Simulation summary

Crystal & Symmetry & Functional & Result \\
\hline
C24H20O10S2 & P-1 & r2SCAN+rVV10 & electrons per atom (filled shells, C 2p) 2.7; band centre from the valence band top (filled shells, C 2p) -4.95 eV; electrons per atom (filled shells, H 1s) 0.6; band centre from the valence band top (filled shells, H 1s) -5.84 eV; electrons per atom (filled shells, O 2p) 4.7; band centre from the valence band top (filled shells, O 2p) -3.69 eV \\
CsCeS2F & P21/m & r2SCAN+rVV10 & electrons per atom (filled shells, Cs 5p) 6.0; band centre from the valence band top (filled shells, Cs 5p) -6.79 eV; electrons per atom (filled shells, Ce 5d) 1.9; band centre from the valence band top (filled shells, Ce 5d) -2.82 eV; electrons per atom (filled shells, Ce 4f) 1.0; band centre from the valence band top (filled shells, Ce 4f) -0.58 eV \\
Ti3Pd2In2 & R-3m & r2SCAN & electrons per atom (filled shells, In 5p) 2.6; band centre from the Fermi level (filled shells, In 5p) -3.07 eV \\
C12H16N2O6S2 & P21/c & r2SCAN+rVV10 & electrons per atom (filled shells, C 2p) 2.9; band centre from the valence band top (filled shells, C 2p) -4.75 eV; electrons per atom (filled shells, H 1s) 0.6; band centre from the valence band top (filled shells, H 1s) -6.20 eV; electrons per atom (filled shells, O 2p) 4.9; band centre from the valence band top (filled shells, O 2p) -3.26 eV \\
CrPd4PtP & P4/mmm & r2SCAN & electrons per atom (filled shells, P 3p) 3.4; band centre from the Fermi level (filled shells, P 3p) -5.55 eV \\
CoPt5P & P4/mmm & r2SCAN & electrons per atom (filled shells, Co 3d) 7.5; band centre from the Fermi level (filled shells, Co 3d) -2.88 eV; electrons per atom (filled shells, Pt 5d) 8.9; band centre from the Fermi level (filled shells, Pt 5d) -3.54 eV; electrons per atom (filled shells, P 3p) 3.5; band centre from the Fermi level (filled shells, P 3p) -6.27 eV \\
Y3Zr3Rh9Si2 & P-62m & r2SCAN & electrons per atom (filled shells, Si 3p) 2.7; band centre from the Fermi level (filled shells, Si 3p) -4.45 eV \\
AgCuMnCl6 & C2/c & r2SCAN+U & electrons per atom (filled shells, Ag 4d) 9.8; band centre from the Fermi level (filled shells, Ag 4d) -2.47 eV; electrons per atom (filled shells, Cu 3d) 9.3; band centre from the Fermi level (filled shells, Cu 3d) -4.06 eV; electrons per atom (filled shells, Mn 3d) 5.1; band centre from the Fermi level (filled shells, Mn 3d) -4.06 eV \\